First-principles data

Calculations on splitting of chemisorbed CH3CH(CH3)NCCH3 into adsorbed CH3C(CH3)NCCH3 and a hydrogen adatom on Al-terminated θ-CuAl2(001) with optB88-vdW//rev-vdW-DF2 (remark: not checked against measurements) yield a ΔEr (each adsorbed species calculated separately) of 0.38 eV.

With optB88-vdW//rev-vdW-DF2, we obtain for SiClCH2CHCH2* → CH2CHCH2* + SiCl* on Si-terminated PtSi(011) (lattice parameters b < a < c) (remark: not checked against measurements) a ΔEr (each adsorbed species calculated separately) of 0.34 eV.

With optB88-vdW//r2SCAN+rVV10, we obtain for the reaction Si-H* + SiHCl3 → Si-SiCl3* + H2 on Si(110), with one H on each top Si atom (1.25 nm² cell) (remark: not checked against measurements) an energy of the adsorbed products relative to the separated reactants of -0.24 eV, an energy of the separated products relative to the separated reactants of -0.16 eV and a byproduct desorption energy, E_des of 0.08 eV.

With RPBE//rev-vdW-DF2, we obtain for NH3* → NH2* + H* on Mo(110) already carrying 1.7 × 10¹⁴ C6H6/cm² (periodic surface cell of 1.75 square nanometres) (remark: not checked against measurements) a ΔEr (each adsorbed species calculated separately) of -0.78 eV.

With r2SCAN on r2SCAN+rVV10 geometries, we obtain for the reaction P-O + H2 → P-H + H-O of one molecule with one P-O bond in B/P co-doped amorphous silica (3 B and 2 P per 14 Si, Si28B6P4O75 supercell) (one scissile bond (1.58 Å, chosen for a low TS), attacked P center bound to 4 O, leaving-group O to 1 P and 1 Si at 122° to the scissile bond) (remark: the same calculation in r2SCAN+rVV10 missed its lab check on reaction energies; the glass is a bond-switching model; includes a settling of the glass itself) a reaction energy ΔE referenced to the isolated molecule and the bare glass, negative if favorable of 0.10 eV.

With r2SCAN+rVV10//rev-vdW-DF2, we obtain for the reaction CH* → C* + H* on Al/Sc-terminated Al3Sc(111) precovered with 13.8 Al per nm² (periodic surface cell of 1.16 square nanometres) (remark: not checked against measurements) a ΔEr (each adsorbed species calculated separately) of 0.78 eV.

With r2SCAN+rVV10, we obtain for the reaction O-[C8H11O2Si]* + Ru(EtCp)2 → O-Ru(EtCp)* + [C8H11O2Si]EtCp (Ru(EtCp)2 = bis(ethylcyclopentadienyl)ruthenium) at a full inhibitor layer of trimethoxy(phenyl)silane (bound by SiPh(OMe)3 + H* → SiC8H11O2* + CH4O; 2.1 per nm²) on amorphous SiO2 with 4.1×10¹⁴ OH/cm² (1.45 nm² periodic slab model) (remark: not checked against measurements; one patch of a glass that a learned potential made; the separated products may be too high; the slab has a lower form) an energy of the separated products relative to the separated reactants of 3.65 eV.

Calculations on the etch step *OH + *OH → *O + H2O(g) (H2O forming from OH and a neighbouring OH; once the site has reacted with 2 HF) on clean anatase TiO2(101) (in-plane supercell area: 1.16 nm2) with RPBE//r2SCAN+rVV10 (remark: not checked against measurements; other bonds change too; the initial surface may have a lower form) yield a reaction energy to separated products at the most favorable site found of 0.36 eV.

With RPBE//rev-vdW-DF2, we obtain for the reaction Al(N(CH3)2)(iPr-amd)* → Al(N(CH3)2)* + iPr-amd* on Al/Co-terminated CoAl(110) (iPr-amd: N,N'-diisopropylacetamidinate) (remark: this method puts whole depositions too far uphill) a ΔEr (each adsorbed species calculated separately) of 0.92 eV.

Calculations on the reaction Hf(NMe2)4 → HfC6H18N3* + C2H6N(H)* (in which the surface's O-H bond parts, with what it took from the surface in brackets; Hf(NMe2)4 = tetrakis(dimethylamido)hafnium) on hydroxylated monoclinic HfO2(-111), with 2.3 terminal OH and 2.3 bridging OH per nm² (1.31 nm² cell) with optB88-vdW//r2SCAN+rVV10 (remark: not checked against measurements) yield an energy of the adsorbed products relative to the separated reactants, with surface annealing of -4.63 eV.

Calculations on the reaction SiHF2* → SiHF* + F* on Ru/Si-terminated CsCl-type RuSi(110) with RPBE//rev-vdW-DF2 (remark: not checked against measurements) yield a ΔEr (each adsorbed species calculated separately) of 0.90 eV.

Calculations on AlH3Cl* -> AlH3* + Cl* on γ-TiAl(110) with Al termination with RPBE//rev-vdW-DF2 (remark: this method puts whole depositions too far uphill; a bond is so stretched that an adsorbate may be little more than its pieces) yield a ΔEr (each adsorbed species calculated separately) of 0.66 eV.